Relaxed structures from a DFT study of As on Si's site next to Pt on Si's site in Si (Fd-3m)

They can include metastable forms and reference structures, such as a clean host or a free molecule. Learned potentials proposed many of the starting structures, and made any amorphous part.

A periodic cell (AsPtSi254, charge -1), relaxed in r2SCAN:
256
Lattice="-10.8885 10.8885 10.8885 10.8885 -10.8885 10.8885 10.8885 10.8885 -10.8885" pbc="T T T"
Si 10.826 8.192 -8.192
Si 9.533 6.8 -6.783
Si 8.158 8.166 -5.447
Si 12.29 6.695 -4.203
Si 14.978 4.063 -4.065
Si 6.803 6.802 -4.082
Si 4.081 9.533 -4.079
Si 9.544 9.511 -4.098
Si 6.802 12.254 -4.079
Si 4.081 14.977 -4.076
Si 10.952 8.115 -2.811
Si 8.161 5.434 -2.723
Si 13.585 5.415 -2.737
Si 5.444 8.169 -2.723
Si 2.723 10.899 -2.714
Si 8.178 10.883 -2.736
Si 5.443 13.617 -2.711
Si 2.724 16.339 -2.708
Si 6.8 4.081 -1.358
Si 12.252 4.063 -1.355
Si 4.083 6.807 -1.362
Si 9.554 6.807 -1.402
Si 1.363 9.529 -1.361
Si 6.812 9.53 -1.368
Si 4.08 1.355 -1.347
Si 4.08 12.263 -1.345
Si 1.364 14.985 -1.338
Si 5.426 -0.009 0.035
Si 2.721 2.745 -0.015
Si 8.162 2.719 0.003
Si 13.605 2.708 0.007
Si 5.443 5.445 0.001
Si 10.89 5.441 -0.016
Si 0.004 5.452 -0.001
Si 2.724 8.169 0
Si 8.183 8.16 -0.025
Si 0.005 10.89 0.003
Si 5.45 10.891 -0.001
Si 2.726 13.63 0.029
Si 0.009 16.35 0.035
Si 1.344 1.401 1.334
Si 14.967 4.091 1.346
Si 6.816 6.809 1.348
Si 12.251 6.809 1.34
Si 9.537 9.527 1.337
Si 4.067 -1.375 1.416
Si 9.528 -1.362 1.366
Si 14.968 -1.365 1.365
Si 6.805 1.36 1.371
Si 12.25 1.352 1.368
Si 17.678 1.37 1.354
Si 4.083 4.087 1.365
Si 9.529 4.087 1.354
Si 1.364 6.809 1.365
Si -1.353 9.526 1.368
Si 4.087 9.529 1.36
Si 1.362 12.248 1.366
Si 6.803 12.255 1.364
Si -1.36 14.971 1.371
Si 4.066 15.006 1.412
Si 1.374 17.709 1.416
Si 10.889 -2.726 2.725
Si 16.328 -2.724 2.726
Si 8.175 0.001 2.728
Si 13.609 -0.004 2.729
Si 19.03 0.012 2.716
Si 2.696 0.062 2.697
Si -0.012 2.746 2.716
Si 5.437 2.719 2.728
Si 10.892 2.727 2.719
Si 16.321 2.734 2.717
Si 2.723 5.448 2.726
Si 8.167 5.445 2.717
Si 13.608 5.451 2.71
Si 0.003 8.168 2.729
Si 5.452 8.166 2.716
Si 10.891 8.166 2.708
Si 2.725 10.888 2.725
Si 8.175 10.886 2.71
Si -0.001 13.602 2.728
Si 5.442 13.617 2.731
Si -2.719 16.339 2.728
Si 5.394 -2.733 2.831
Si 2.732 16.383 2.832
Si 9.527 -4.083 4.087
Si 12.248 -1.361 4.088
Si 17.685 -1.358 4.086
As 1.289 -1.289 4.065
Si 6.814 -1.342 4.098
Si -1.417 1.416 4.062
Si 4.088 1.355 4.105
Si 9.535 1.371 4.084
Si 14.968 1.368 4.083
Si 1.357 4.091 4.086
Si 6.808 4.086 4.083
Si 12.253 4.091 4.079
Si -1.368 6.809 4.083
Si 4.089 6.808 4.083
Si 9.532 6.808 4.076
Si 1.361 9.528 4.088
Si 6.813 9.527 4.077
Si -1.371 12.241 4.084
Si 4.082 12.249 4.087
Si 1.341 14.962 4.098
Si 4.047 -4.047 4.303
Si 13.611 -2.721 5.444
Si 10.891 0.007 5.449
Si 16.328 0.008 5.447
Si -0.082 0.081 5.429
Si 2.722 2.729 5.442
Si 13.61 2.73 5.447
Si -2.757 2.756 5.447
Si 8.204 2.759 5.446
Si -0.008 5.448 5.447
Si 5.448 5.446 5.446
Si 10.905 5.462 5.443
Si -2.731 8.167 5.447
Si 2.72 8.166 5.444
Si 8.172 8.166 5.442
Si -0.007 10.885 5.449
Si 5.448 10.885 5.439
Si -2.76 13.573 5.446
Si -5.446 16.328 5.446
Si 5.469 -5.47 5.477
Pt 2.672 -2.673 5.505
Si 8.169 -2.721 5.45
Si 5.511 0.055 5.473
Si 2.721 13.607 5.451
Si -0.056 16.265 5.473
Si 4.193 -1.402 6.685
Si 6.825 -4.09 6.824
Si 12.249 -4.081 6.8
Si 9.53 -1.356 6.807
Si 1.376 1.344 6.791
Si 6.859 1.414 6.808
Si 12.251 1.371 6.812
Si -1.366 4.085 6.81
Si 4.086 4.085 6.807
Si 9.554 4.11 6.808
Si -4.089 6.807 6.813
Si 1.355 6.807 6.809
Si 6.811 6.807 6.807
Si 12.258 6.813 6.811
Si -6.813 9.518 6.811
Si -1.371 9.525 6.812
Si 4.08 9.527 6.8
Si 9.533 9.523 6.807
Si -4.11 12.223 6.808
Si 1.355 12.246 6.807
Si 6.811 12.241 6.804
Si -1.414 14.918 6.808
Si -6.807 14.965 6.807
Si 2.773 -0.064 8.077
Si 8.183 -5.45 8.17
Si 13.612 -5.437 8.158
Si 5.473 -2.697 8.152
Si 10.891 -2.719 8.164
Si 8.175 0.01 8.17
Si 0.004 2.71 8.153
Si 5.454 2.726 8.165
Si 10.896 2.737 8.179
Si -2.729 5.445 8.177
Si 2.719 5.443 8.165
Si 8.175 5.449 8.173
Si -5.451 8.164 8.18
Si -0.011 8.164 8.174
Si 5.437 8.165 8.158
Si 10.892 8.166 8.175
Si -8.167 10.884 8.175
Si -2.737 10.88 8.179
Si 2.718 10.885 8.164
Si 8.168 10.883 8.164
Si -5.45 13.601 8.173
Si -0.011 13.601 8.171
Si 5.449 13.593 8.17
Si 9.523 -9.523 9.523
Si 6.805 -6.805 9.522
Si 12.249 -6.792 9.516
Si 4.08 -4.08 9.476
Si 9.535 -4.08 9.53
Si 1.381 -1.382 9.46
Si 6.825 -1.365 9.533
Si 4.08 1.334 9.486
Si -1.358 1.357 9.52
Si 9.535 1.366 9.531
Si -4.092 4.091 9.547
Si 1.358 4.076 9.52
Si 6.807 4.088 9.53
Si -6.809 6.808 9.549
Si -1.375 6.807 9.543
Si 4.081 6.804 9.527
Si 9.533 6.808 9.542
Si -9.527 9.527 9.541
Si 1.359 9.525 9.528
Si 6.791 9.527 9.516
Si -1.366 12.241 9.532
Si 4.079 12.242 9.53
Si -4.098 9.524 9.55
Si 0.021 -0.021 10.847
Si 10.88 -10.88 10.885
Si 8.161 -8.162 10.887
Si 5.432 -5.432 10.862
Si 2.727 -2.727 10.855
Si 8.18 -2.717 10.895
Si 5.447 -0.002 10.872
Si -2.72 2.72 10.888
Si 2.728 2.704 10.863
Si 8.169 2.726 10.891
Si -0.003 5.438 10.887
Si 5.443 5.445 10.89
Si -5.453 5.452 10.921
Si -8.17 8.17 10.915
Si -2.742 8.162 10.917
Si 2.719 8.164 10.889
Si 8.143 8.167 10.874
Si -0.002 10.883 10.891
Si 5.436 10.884 10.888
Si 9.518 -6.79 12.243
Si 6.797 -4.079 12.234
Si 4.079 -1.363 12.228
Si 1.361 1.351 12.226
Si 6.801 1.359 12.243
Si 4.079 4.072 12.237
Si 1.359 6.801 12.249
Si 9.486 9.544 12.223
Si -1.367 4.085 12.252
Si -4.118 6.822 12.3
Si 6.801 6.805 12.253
Si 8.153 -5.433 13.605
Si 5.437 -2.72 13.598
Si 2.721 -0.003 13.596
Si 8.161 -0.004 13.607
Si 0.002 2.713 13.598
Si 5.443 2.721 13.606
Si -2.729 5.445 13.62
Si 2.722 5.436 13.604
Si 6.781 -6.782 14.968
Si 4.074 -4.075 14.965
Si 1.361 -1.362 14.963
Si 6.797 -1.365 14.967
Si -1.353 1.352 14.967
Si 4.08 1.356 14.965
Si -4.073 4.072 14.984
Si 1.361 4.075 14.966
Si 6.802 4.08 14.972
Si 4.08 6.799 14.972
Si 5.428 -5.428 16.335
Si 2.718 -2.718 16.331
Si 0.005 -0.006 16.331
Si 5.426 -0.017 16.332
Si -2.71 2.71 16.332
Si 2.722 2.716 16.33
Si 0.003 5.44 16.328
Si 1.364 1.355 17.695
Si -1.353 4.077 17.692
Si 0.005 2.72 19.052
